At the hybrid DFT (HSE06) level, a Mg-on-Si substitution adjacent to a vanadium-on-Si substitution in 4H-CSi (4H polytype, charge +1, spin 1, on the hexagonal site of Si and the quasi-cubic site of Si, about Cs symmetry, nucleus: C with 4 Si at 1.88 to 1.90 Å, 2.9 Å from the atom with the most spin, mean of 2 alike) shows a ¹³C hyperfine A-tensor eigenvalue closest to zero of 1.91 MHz, a middle principal component of the carbon-13 HFC tensor (ordered by magnitude) of 2.09 MHz, a ¹³C hyperfine principal value Azz (largest in magnitude) of 11.2 MHz and a core polarisation term of the ¹³C isotropic HFCC of -3.41 MHz. At the hybrid DFT (HSE06) level, the Al_C–Va_C center in cubic C [Fd-3m, #227] (charge -1, spin 1, about D3d symmetry, nucleus: C with 4 C at 1.54 to 1.55 Å, 2.46 Å from the atom with the most spin, mean of 6 alike) shows a ¹³C hyperfine A-tensor eigenvalue closest to zero of 3.91 MHz, a middle principal component of the carbon-13 HFC tensor (ordered by magnitude) of 3.94 MHz, a ¹³C hyperfine principal value Azz (largest in magnitude) of 7.20 MHz and a core polarisation term of the ¹³C isotropic HFCC of -1.04 MHz.